First-principles data

| formula | space group | theory | result | observed |
|---|---|---|---|---|
| Er3FeGe3 | Cmcm | DFT (r2SCAN) | bulk resistivity times mean free path along the axis where the product is largest 39.0 ×10⁻¹⁶ Ω m²; charge-current spin polarization P$_j$ 32 % | - |
| KTlCoCl4 | P21/m | r²SCAN+U+rVV10 | magnetic moment 0.00 Bohr magnetons per atom | - |
| K3Mo2Br9 | P63/m | r²SCAN+U+rVV10 | average spin moment per Mo atom including induced moments 3 μB | - |
| La2Mo3O12 | C2/c | DFT (r2SCAN) | energy above hull (E$_{hull}$) 0.0 meV atom⁻¹; E$_{coh}$ 6.20 eV/atom; calculated density 4.87 g cm⁻³ | density = 4.77 g/cm³ (given as specific gravity) |
| CaRh$_5$Sb$_2$ | Immm, #71 | DFT (r2SCAN) | Ca-site V$_{zz}$ 1.73 ×10²¹ V/m²; calcium electric field gradient (EFG) asymmetry parameter 0.03; absolute value of the nuclear quadrupole coupling constant of calcium 1.71 MHz; highest nuclear quadrupole resonance frequency of calcium 0.366 MHz; Sb-site V$_{zz}$ 12.5 ×10²¹ V/m²; antimony electric field gradient (EFG) asymmetry parameter 0.65 | - |
| Sc$_4$AsPTe$_2$ | P2/m, #10 | DFT (r2SCAN) | volume-normalised absorption cross-section of a small spherical particle in water over 400–700 nm 12 μm²/μm³; volume-normalised absorption cross-section of a small spherical particle in water over 700–1350 nm 9.4 μm²/μm³ | - |
| Y$_3$Zr$_3$Rh$_9$Si$_2$ | P$\bar{6}$2m, #189 | DFT (r2SCAN) | incompressibility 165 GPa | - |
| SrLa$_3$Cr$_4$O$_{12}$ | Cm, #8 | r²SCAN+U | magnetic moment 0.00 Bohr magnetons per atom | - |